compound & symmetry & case & theory & remark & result \\
\hline
In$_{2}$Zn$_{2}$MgO$_{6}$ & R3m, #160 & biaxial ε$_{∥}$ = +1.6%, (0001) plane & GGA-PBEsol & doubtful & hole mass (harmonic mean over directions) 1.436 m_e \\
Nb$_{4}$Ta$_{2}$C$_{3}$ & C2/m, #12 & ordering with C2/m symmetry, 44% of pairs unlike & GGA-PBE & doubtful: it includes the strain energy of another functional's geometry & formation energy -0.6 eV/atom \\